rhombohedral CuO₂Sc, +1% (112̄0) biaxial strain by HSE → lowest Γ-point phonon frequency excluding acoustic modes (imaginary reported as negative) 139.5 1/cm
trigonal Ag₂Cu₃Ni (P3̄m1), +2% [0001] uniaxial strain, lateral dimensions fixed by EAM (force field) → lowest Γ-point phonon frequency excluding acoustic modes (imaginary reported as negative) 39.22 1/cm
orthorhombic BaBrI (Pnma) by GGA-PBEsol → lowest Γ-point phonon frequency excluding acoustic modes (imaginary reported as negative) 46.03 1/cm, average ε_∞ 4.326, mean long-wavelength refractive index 2.080
HfAuCu (P4/nmm) by GGA-PBEsol → lowest Γ-point phonon frequency excluding acoustic modes (imaginary reported as negative) 76.64 1/cm
rhombohedral In₄N₃Sb (R3m) by GGA-PBEsol → lowest Γ-point phonon frequency excluding acoustic modes (imaginary reported as negative) 22.92 1/cm
orthorhombic CuRu₂W (Ama2) by MACE-MPA-0 (machine-learned potential) → lowest Γ-point phonon frequency excluding acoustic modes (imaginary reported as negative) 67.98 1/cm
tetragonal AlBTaTi₂ (P4/mmm) by GGA-PBEsol → lowest Γ-point phonon frequency excluding acoustic modes (imaginary reported as negative) 145.6 1/cm
1T-PtS2 (P-3m1) by GFN1-xTB (tight binding) (remark: doubtful: it relaxed to a cell whose proportions differ from the given one's by over 8%) → lowest Γ-point phonon frequency excluding acoustic modes (imaginary reported as negative) -203.7 1/cm